Task: estimate the transition-state theory on RPBE//r²SCAN+rVV10 result for the etch step (*O)2SiCl2 + HF(g) → (*O)SiCl2F + *OH (HF breaking the Si-O back bond; once the site has reacted with 1 HCl) on OH-terminated amorphous SiO₂ (4.1 OH nm⁻²) (at the Si that starts bonded to O at 1.60, O at 1.61, Cl at 2.02 and Cl at 2.04 Å, whose 1.61 Å bond breaks, 1.45 nm² cell) (remark: r2SCAN+rVV10 missed its lab check on barriers; one patch of a glass that a learned potential made; one site of one small amorphous model; the surface is metastable, as it has a lower form).
Answer: log₁₀[r(1 Torr, 25 °C)/s⁻¹] for reaction from the gas phase (r per free site) -18.0, log₁₀[r(1 Torr, 250 °C)/s⁻¹] for reaction from the gas phase (r per free site) -9.3, log₁₀[r(1 Torr, 600 °C)/s⁻¹] for reaction from the gas phase (r per free site) -4.6, log10 of the rate constant in s⁻¹ for reaction from the adsorbed state at 25 °C -12.3 and log10 of the rate constant in s⁻¹ for reaction from the adsorbed state at 250 °C -1.8

Q: What does transition-state theory on optB88-vdW//r²SCAN+rVV10 give for the reaction MoO2Cl2 → MoO2Cl* + Cl* on clean TiC (100) facet (1.21 nm² cell, gas at 10 Pa) (remark: r2SCAN+rVV10 missed its lab check on sticking probabilities; the saddle may be that of another motion)?
A: The Arrhenius activation energy for reaction from the adsorbed state (250 °C) is 1.05 eV, the log k (base 10, k in s⁻¹) for the surface reaction from the adsorbed state at 250 °C is 3.7, the log kb (base 10, backward reaction, s⁻¹) at 250 °C is 10.9 and the log10 of the forward turnover frequency in s⁻¹ at 250 °C, neglecting the reverse reaction is 3.6.

Q: What does HSE06 ΔSCF give for an N atom (bonded to 3 Si at 1.75 to 1.81 Å; 1.2 Å into the amorphous Si3N4 from the interface) in a stack of Si₃N₄-on-silicon system with (111) substrate orientation (remark: atoms' shifts narrowly missed their lab check; one small model of the interface)?
A: The N 1s binding energy shift relative to the average inside the amorphous Si₃N₄ is -0.34 eV.

Q: What does r²SCAN give for V_{Li} in Al₃Li (space group Pm3̄m, No. 221) (remark: this method missed its lab check on diffusion in compounds)?
A: The effective formation energy at 300 °C and exact stoichiometry is 0.62 eV.

Q: What does r²SCAN+rVV10 give for layer-ordered Zr-doped m-HfO₂ (P21/c, 25% of cations, consecutive cation planes filled in turn normal to the polar phase's a direction) (stress-free, Hf24Zr8O64 cell)?
A: The β is 99.2 degrees and the unit-cell volume per cation site is 34.44 Å³.

Task: estimate the r²SCAN result for polar orthorhombic (Pca21) HfO2 with Nd on 12.5% of the cation sites and compensating vacancies on 3.12% of the O sites (stress-free, one quasi-random Hf28Nd4O62 cell) (remark: not checked against measurements; the polar phase is strongly distorted).
Answer: Hill-averaged bulk modulus 190 GPa and GH 89 GPa

Task: estimate the rev-vdW-DF2 result for NO/CoSi₂(110), Co/Si-terminated surface (1.21 nm² cell) (remark: not checked against measurements; a forced packing, past saturation).
Answer: coverage-averaged adsorption energy at 12.4/nm², per adsorbate, negative when stable -1.70 eV

Q: What does ωB97X-D3(BJ) give for gaseous Al(SH)3 (name: tris(sulfanyl)aluminium)?
A: The net atomic charge of aluminum in the Hirshfeld scheme is 0.42 e and the net charge on each mercapto group from Hirshfeld population analysis is -0.14 e.

Q: What does a mean-field microkinetic model on optB88-vdW//rev-vdW-DF2 (worse than guessing on published processes) give for thermal ALD of NbSi2 on Si-terminated NbSi2(10-12) from NbCp(CO)4, then SiH3CH3 (doses: 10 Pa for 2 s then 100 Pa for 10 s, with 5 s purges) (remark: this model missed its lab check; the model has no sink for the precursor's carbon, so any that stays limits growth; saturation is unsure, as dense layers rebuild the surface; no growth of NbSi2, with solid C favoured; that may be false, as this functional puts deposition too far uphill)?
A: The net Nb deposition per ALD cycle at 200 °C is 0.00 atoms/nm² and the net Si deposition per ALD cycle at 200 °C is 0.00 atoms/nm².

Q: What does CCSD(T) with measured sublimation enthalpies and rev-vdW-DF2's formation energy of the solid give for the reaction Ir(EtCp)(cod)(g) + 3/2 Al(CH3)2Cl(g) → IrAl(s) + 1/2 AlCl3(g) + cyclo[C(CCH2)CHCHCHCH](g) + 4 C2H4(g) + 1/4 C2H2(g) + 5/2 CH3(g) (cod: 1,5-cyclooctadiene)?
A: The enthalpy change of the reaction at 298 K is 7.80 eV.

Task: estimate the harmonic transition-state theory on optB88-vdW//rev-vdW-DF2 result for SiI₃CH₃* → SiI₂CH₃* + I* on Mo(110) (remark: the same calculation in rev-vdW-DF2 missed its lab check on barriers; it probably has a faster way to split; no saddle, as the path falls straight to the products; a reactant or product has no intact minimum; further bonds break past the saddle).
Answer: log10 of the reverse rate coefficient in s⁻¹ per surface site at 300 °C, for unit coverages of the reacting species -7.9

Q: What does LAK on r²SCAN geometries give for an O atom (bonded to 3 In at 2.06 to 2.10 Å) in amorphous InGaZnO4 (cooled at 3 K/ps) (defect-free, quenched sample 7) (remark: such values missed their lab check; a learned potential made the glass)?
A: The ¹⁷O C_Q is 4.36 MHz.